First-principles data

Calculations on Y₆NiS₅ (space group C2/m) with DFT-r2SCAN yield a shortest Y–Ni distance of 2.67 Å and a shortest Y–S distance of 2.78 Å.
With r2SCAN+rVV10, we obtain for HfGeTe₃ (space group Pnma) a distance to the convex hull of 40 meV atom⁻¹, a cohesive energy per atom of 4.23 eV per atom, a density of 6.65 g/cm3 and an E_form (SOC) of -0.569 eV per atom.
Calculations on ErScO₂Te (space group P2₁/m) with r2SCAN shifted to the HSE06 gap yield a n(589 nm) for E ⊥ bc of 2.51, an index of refraction for b-polarized light (589 nm) of 2.55 and a refractive index at 589 nm for light polarized along c of 2.72.
Calculations on La₂Pt₅Al₃ (space group Ibam) with DFT-r2SCAN yield a ρλ figure of merit along the worst transport axis of 30.4 ×10⁻¹⁶ Ω m².
With DFT-r2SCAN, we obtain for La5RhAg4 (space group P4/mmm) a real dielectric function ε1(633 nm) of 0.78 and an optical dielectric constant (imaginary part, 633 nm) of 13.
Calculations on La₃Mg₂Ga₄ (space group C2/m) with DFT-r2SCAN yield a nearest-neighbour Ga–Ga distance of 2.62 Å, a shortest Mg–Ga distance of 2.71 Å and a shortest La–Ga distance of 3.11 Å.
Calculations on Ni₉Ge₂Sb (space group P4/mmm) with DFT-r2SCAN yield a DOS at EF with SOC of 0.33 per eV per atom.
Calculations on NbCoAs (space group Pnma) with DFT-r2SCAN yield a second-order elastic constant C11 of 329 GPa, a second-order elastic constant C12 of 171 GPa, a second-order elastic constant C13 of 131 GPa, a second-order elastic constant C22 of 315 GPa, a second-order elastic constant C23 of 172 GPa and a second-order elastic constant C33 of 330 GPa.
Calculations on NbNi₄Au (space group F-43m) with DFT-r2SCAN yield a N(EF) of 0.60 per eV per atom.
With DFT-r2SCAN, we obtain for Ir₂Ga₉ (space group P2₁/c) a ρλ figure of merit along the worst transport axis of 47.0 ×10⁻¹⁶ Ω m².
Calculations on IrSi₆₄ (space group P-43m) with DFT-r2SCAN yield a Vzz(Ir) of 0.00 ×10²¹ V/m².
With DFT-r2SCAN, we obtain for AcP₃N₆ (space group Ibam) a calculated direct band gap of 2.19 eV and a bandgap calculated with spin–orbit coupling (SOC) of 1.94 eV.